First-principles data

the reaction Ni(CH2CHCH2)2(g) + 3 SiH3Cl(g) → NiSi2(s) + SiCl3CH2CHCH2(g) + CH3CHCH2(g) + 4 H2(g) by r2SCAN+rVV10//rev-vdW-DF2 (remark: this method missed its lab check, putting depositions too far uphill) → ZPE-uncorrected reaction energy (electronic energies only) -3.30 eV, reaction free energy at 200 °C with each gas at 1 bar -4.26 eV, reaction free energy at 300 °C with each gas at 1 bar -4.45 eV, reaction free energy at 400 °C with each gas at 1 bar -4.65 eV
hydroxylated (-111)-oriented monoclinic HfO2 surface with 2.3 × 10¹⁴ terminal and 2.3 × 10¹⁴ bridging OH per cm², band of the symmetric C-H stretch of CH3 bonded to C (one mode per cell) at the reacting site after the step O-H* + AlEt3 → O-AlEt2* + C2H6, 1.3 nm² supercell by DFT (PBEsol) (remark: such values missed their lab check in r2SCAN+rVV10; the product may have lower forms) → harmonic frequency 2909 cm⁻¹
trigonal Ni2Al3 (space group P-3m1), unsupported Ø 0.47 nm nanowire with [10-10] axial orientation, made, wire stoichiometry Al5Ni4, 9 atoms in the 1D unit cell by r2SCAN meta-GGA (remark: partly reconstructed from the ideal cut; magnetic here, unlike the bulk, perhaps spuriously) → average bond length change upon relaxation from the ideal cut 0.5 %, maximum transverse internuclear separation d_max in the wire 3.3 Å
(10-10) face of AlN whose topmost Al atoms each carry one NH2 and whose topmost N atoms each carry one H, band of the symmetric N-H stretch of weakly hydrogen-bonded NH2 bonded to Hf (one mode per cell) at the reacting site before the step N-H* + N-Hf(NH2)3* → (N)2Hf(NH2)2* + NH3 (earlier: HfCl4 binds at N-H and loses Cl as HCl, then NH3 replaces the grafted group's Cl with NH2, releasing HCl (three times)), 0.9 nm² supercell by rev-vdW-DF2 (remark: not checked against measurements) → surface-normal component of the infrared intensity per cell 0.1 km/mol
amorphous indium zinc oxide with an atomic In:Zn ratio of 1:3, O atom (bonded to 4 Zn at 1.88 to 1.98 Å), quenched structure 6, no defects by HSE06 on r2SCAN geometries (remark: such values missed their lab check; a learned potential made the glass) → nuclear quadrupole coupling constant C_Q of ¹⁷O 1.12 MHz
Co_3 on clean rutile TiO2(110), no reaction with the surface by rev-vdW-DF2 (remark: the same calculation in r2SCAN+rVV10 missed its lab check; an atom lies within the surface; the lowest form lies wholly beneath the top layer; the two forms lie at unlike depths, so it's no preference of shape; another search's cluster is lower in this method; depends on the slab's thickness) → total energy difference, heaped or upright configuration minus flat-lying configuration 0.29 eV
CuAu-I ordered InGaAs2, Pd substitutional on Ga, μ_tot(q = 0) = 1 μB, μ_tot(q = -1) = 0 μB by HSE06 hybrid DFT (remark: such barriers missed their lab check, and real ones can be far lower) → electron capture barrier E_b (classical, CCD, initial charge state q = 0) 0.06 eV, Marcus-theory energy barrier to electron capture, initial charge 0 0.02 eV, ΔE_b for h⁺ capture (Marcus), initial charge state -1 0.11 eV
monolayer of SnS-type SnGeS2 with Ge and S in the top sublayer and Sn and S in the bottom sublayer, containing an uncharged 180° domain wall, starting from a between-rows wall, a two-wall supercell 10 cells long by DFT (PBEsol) (remark: not checked against measurements; the wall may be at a saddle, and functionals differ widely) → domain wall energy (negative if stripe domains are favored) 44.83 meV/Å, DW thickness via the steepest gradient between neighbouring rows 4.9 Å, peak polar displacement between the walls normalised to that of the uniformly polarised layer 0.99
HfZrO4 (space group Pc), F on O's site next to W on Hf's site, polar orthorhombic phase, Hf and Zr in alternate (001) planes, charge 0, spin 3/2, on the O site with 2 Hf and 1 Zr at a mean 2.11 Å, about C1 symmetry, nucleus: W with 5 O at 2.04 to 2.16 Å and 1 F at 2.20 Å, part of the defect and with the most spin by DD-PBE0 on HSE06 geometries (remark: transition-metal guests' couplings missed their lab check; the orbital term is left out, and may be large; the isotropic part lacks core polarization) → ¹⁸³W anisotropic HFCC (A∥ − A_iso)/2 3.05 MHz
amorphous In-Ga-Zn-O (In:Ga:Zn = 2:1:2), O atom (bonded to 2 Ga and 1 Zn; 2.66 Å from the defect) at an O vacancy holding one H (charge -1; as H on metal; the missing O was bonded to 3 In and 1 Ga; nearest metals Ga at 1.8 Å, In at 2.2 Å, In at 2.4 Å, In at 2.5 Å and Ga at 3.4 Å) by LAK on r2SCAN geometries (remark: such values missed their lab check; a learned potential made the glass; it may ionize in a larger cell; metals trap two of the electrons, and in HSE06 such forms are almost never as stable as charge +1) → nuclear quadrupole coupling constant C_Q of ¹⁷O 4.30 MHz
MgCl2(10-14), reaction Mg(SCH3)2* → Mg vacancy + Mg(SCH3)2(g) at a top Mg atom (originally bonded to 5 Cl), 1.56 nm² cell by RPBE//r2SCAN+rVV10 (remark: not checked against measurements) → desorption energy (E_des) of the etch product 1.89 eV
hydroxyl-covered β-Ga2O3(010) surface bearing 5.8 terminal and 5.8 bridging OH groups nm⁻², reaction O-H* + GaMe2(OiPr) → O-GaMe(OiPr)* + CH4 (first ligand exchange), surface cell area 1.37 nm² by r2SCAN+rVV10 (remark: other bonds change too) → QTAIM (Bader) charge of the reacting H atom at the transition state 0.47 e, QTAIM (Bader) charge of the reacting Ga atom at the transition state 1.65 e, QTAIM (Bader) charge of the reacting C atom at the transition state -0.51 e
reaction Co(tmeda)Cl2* → Co(tmeda)Cl* + Cl* on Co/Si-terminated CoSi(100) precovered with 3.8 I per nm², 1.56 nm² cell, tmeda: tetramethylethylenediamine by rev-vdW-DF2 (remark: this method missed its lab check on clean surfaces' barriers; the search may have missed a lower arrangement of the layer) → forward activation barrier from the adsorbed reactant 0.38 eV
amorphous indium zinc oxide with an atomic In:Zn ratio of 2:1, O atom (bonded to 1 In and 3 Zn at 1.93 to 2.14 Å), quenched structure 8, no defects by r2SCAN meta-GGA (remark: such values missed their lab check; a learned potential made the glass) → nuclear quadrupole coupling constant C_Q of ¹⁷O 2.19 MHz, η_Q 0.41
single O2 on free-standing 1L h-BN (one molecule) with a 13-atom vacancy of the three hexagons about one B, each of the 9 rim atoms bonded to one H by rev-vdW-DF2 on r2SCAN+rVV10 geometries (remark: r2SCAN+rVV10 missed its lab check on the few such cases measured) → energy of physisorption (negative if energetically favourable) -0.104 eV
hydroxylated monoclinic ZrO2(001) (bridging OH density 7.5 nm⁻²), band of the O-H stretch of OH bonded to two Zr (one mode per cell) at the reacting site before the step O-H* + SiMe3(NMe2) → O-SiMe3* + HNMe2, 1.1 nm² supercell by DFT (PBEsol) → bond length averaged over the stretching bonds 0.972 Å
cleavage of the Si–Ge bond by HF in water for the SiH2(GeH3)-GeH3 cluster model of SiGe, 6 extra explicit H2O, [etchant] = 1 M, associative pathway by ωB97M-V/SMD//B3LYP-D4 (remark: this method missed its lab check; in ωB97M-V/SMD it lies below a neighboring minimum, so is no barrier from that side) → relative Gibbs energy of the third transition state (hydrogen transfer, 25 °C, separated reactants = 0) 83.9 kJ/mol
4H-SiC, Au at an interstitial site, 4H polytype, charge 0, spin 1/2, about C1 symmetry, nucleus: Si with 2 C at 1.79 to 1.83 Å, 1 Au at 2.15 Å and 2 Si at 2.45 to 2.49 Å, with the most spin by HSE06 hybrid DFT (remark: this charge is never the stable one; the isotropic part lacks core polarization) → ²⁹Si HFC A_xx (principal value of smallest magnitude) -375 MHz, median-magnitude eigenvalue of A(²⁹Si) -376 MHz, largest-magnitude principal value of the ²⁹Si hyperfine tensor -525 MHz
dissociation of adsorbed CH3CH(CH3)OH into adsorbed CH3CH(CH3)O and H on Pt(111) by optB88-vdW//rev-vdW-DF2 (remark: not checked against measurements) → ΔE of reaction with adsorbates at infinite separation 0.47 eV
Ru(CH2CHCHCH2)(CO)3* + O* → Ru(CH2CHCHCH2)(CO)2* + CO2* over Ru(0001) at an O precoverage of 10.1 per nm², 1.59 nm² surface supercell by rev-vdW-DF2 (remark: the barrier may be too high, as the path starts above the reactants' lowest state; the barrier may be too low, as DFT didn't follow the whole path; a lower path may have been missed) → d(Ru–C) at the transition state for the bond being cleaved 2.66 Å, length of the forming C-O bond in the transition state 1.87 Å, transition-state imaginary-mode wavenumber with immobile slab atoms, sign dropped 450 cm⁻¹, transition-state net Bader charge of the adsorbate -0.16 e, ZPVE correction to the forward barrier height -0.04 eV
wurtzite GaN (space group P63mc), F on N's site next to Zn on Ga's site, charge -1, atom: N with 3 Ga at 1.89 to 1.92 Å and 1 Zn at 1.99 Å, 2.0 Å from the defect by r2SCAN ΔSCF (remark: such values missed their lab check) → N 1s XPS chemical shift relative to the defect-free host -0.91 eV, initial-state N 1s binding-energy shift with respect to the pristine crystal -0.95 eV, final-state contribution to the N 1s core-level shift relative to the perfect crystal 0.04 eV
amorphous In-Ga-Zn-O (In:Ga:Zn = 3:1:2), O atom (neighbours Zn at 1.95 Å (which has 4 O), In at 2.05 Å (5 O), In at 2.06 Å (6 O)), quenched structure 7, no defects, broadening of 1 eV, energy axis shifted so the ZnO peak matches experiment by r2SCAN with half a core hole (remark: such values missed their lab check; a learned potential made the glass) → oxygen K-edge XAS onset (0.25 Mb cross-section threshold) 531.42 eV, intensity-weighted mean energy of the O K-edge absorption (528–548 eV) 538.50 eV, position of the 1st of 3 absorption peaks at the O K edge 533.8 eV, O K-edge photoabsorption peak location (no. 2 of 3) 536.7 eV, energy position of peak 3 of 3 in the O K-edge absorption spectrum 542.9 eV
the reaction 5 Mo(CO)6(g) + 3 SiH3N(CH3)2(g) → Mo5Si3(s) + 3 CH3NCH2(g) + 30 CO(g) + 6 H2(g) by CCSD(T) with measured sublimation enthalpies and rev-vdW-DF2's formation energy of the solid → ΔH_298K for the reaction 13.05 eV
substitutional In on one Al site 2.9 Å below the Al-terminated NiAl(100) surface by rev-vdW-DF2 (remark: this method missed its lab check on pure metals) → segregation energy relative to the equivalent site 5.7 Å below the surface (negative if this site is favored) -0.19 eV